Computed values

Crystal  Space group  System  Method  Remark  Result
Sc3NiAl3Si2  No. 189  (10-10) surface, film thickness 5.7 Å  DFT-LDA  -  electronic density of states near the Fermi level (within about 0.2 eV) 0.441 states/eV per atom
ordered Zr0.5Ti1.5N  No. 38  (010) surface, film thickness 13.9 Å  r²SCAN  -  electronic density of states near the Fermi level (within about 0.2 eV) 0.631 states/eV per atom
Pt4Au  -  slab cut parallel to the (101) plane, ~10 Å thick ({531} of the parent cubic lattice), outermost Pt replaced by Ni  HSE  -  electronic density of states near the Fermi level (within about 0.2 eV) 0.413 states/eV per atom; degree of spin polarisation around EF -21.31 %; largest atomic spin magnetic moment 1.485 μB
SrCaAg3  No. 63  (010) surface, film thickness 13.9 Å  HSE  -  electronic density of states near the Fermi level (within about 0.2 eV) 0.473 states/eV per atom
Sc3Ag2Ga4  C2/m  (001) surface, 21.8 Å film  BEEF-vdW  -  electronic density of states near the Fermi level (within about 0.2 eV) 0.571 states/eV per atom
ZrGaSe  No. 129  (100) surface, film thickness 3.7 Å  r²SCAN  -  electronic density of states near the Fermi level (within about 0.2 eV) 0.463 states/eV per atom
Ti2WB2  -  (100) film, about 9 Å thick (on the ordered crystal's own axes), with Hf for the outermost Ti  HSE  -  electronic density of states near the Fermi level (within about 0.2 eV) 0.389 states/eV per atom
Ti5In2Sn  I4/mmm  (100) surface, 10.3 Å film  r²SCAN  -  electronic density of states near the Fermi level (within about 0.2 eV) 1.043 states/eV per atom
Ta3Mo  No. 11  -  r2SCAN+SOC  -  electronic density of states near the Fermi level (within about 0.2 eV) 0.881 states/eV per atom
V2Mo2Al3  No. 166  (0001) surface, film thickness 18.4 Å  SCAN+rVV10  -  electronic density of states near the Fermi level (within about 0.2 eV) 0.762 states/eV per atom
Au2GeBi2  P-1  (110) surface, 7.7 Å film  HSE  -  electronic density of states near the Fermi level (within about 0.2 eV) 0.315 states/eV per atom
BaAu2GaGe  No. 129  (100) surface, film thickness 6.9 Å  r²SCAN  -  electronic density of states near the Fermi level (within about 0.2 eV) 0.627 states/eV per atom
CaPd4In2  -  (100) film, about 12 Å thick (on the ordered crystal's own axes)  r²SCAN  -  electronic density of states near the Fermi level (within about 0.2 eV) 0.376 states/eV per atom
Sn2Se3  R-3m  sheet, 1 layer  r²SCAN  -  electronic density of states near the Fermi level (within about 0.2 eV) 0.339 states/eV per atom
TaRhNiCu  No. 119  -  WC  -  electronic density of states near the Fermi level (within about 0.2 eV) 0.454 states/eV per atom; mean magnitude of the group velocity on the Fermi surface 4.658 10⁵ m/s
Ag2In  No. 62  (010) surface, film thickness 8.4 Å  r²SCAN  doubtful  electronic density of states near the Fermi level (within about 0.2 eV) 0.294 states/eV per atom
CrIrAl2  No. 225  (110) surface, film thickness 4.2 Å  GGA-PBEsol  -  electronic density of states near the Fermi level (within about 0.2 eV) 0.613 states/eV per atom; degree of spin polarisation around EF 11.74 %; largest atomic spin magnetic moment 3.428 μB
HfTa5Mo4  No. 123  (110) surface, film thickness 6.8 Å  HSE12  -  electronic density of states near the Fermi level (within about 0.2 eV) 0.687 states/eV per atom
TaMn4Al3  P4/mmm  (110) surface, 4.2 Å film  GGA-PBEsol  doubtful  electronic density of states near the Fermi level (within about 0.2 eV) 0.907 states/eV per atom; degree of spin polarisation around EF -36.38 %
TiAlNb2C4  No. 12  (010) surface, film thickness 6.2 Å  r2SCAN+SOC  -  electronic density of states near the Fermi level (within about 0.2 eV) 0.329 states/eV per atom
Ag2In3Bi  No. 42  (110) surface, film thickness 9.9 Å  HSE  -  electronic density of states near the Fermi level (within about 0.2 eV) 0.289 states/eV per atom
BaPdP  P-6m2  (11-20) surface, 8.3 Å film  GGA-PBEsol  -  electronic density of states near the Fermi level (within about 0.2 eV) 0.683 states/eV per atom
Nb5W4  No. 139  -  vdW-DF3-opt1  -  electronic density of states near the Fermi level (within about 0.2 eV) 0.754 states/eV per atom
Ti4CrGe3  No. 140  (101) surface, film thickness 6.6 Å  r²SCAN  doubtful  electronic density of states near the Fermi level (within about 0.2 eV) 0.660 states/eV per atom; degree of spin polarisation around EF -4.72 %; largest atomic spin magnetic moment 3.581 μB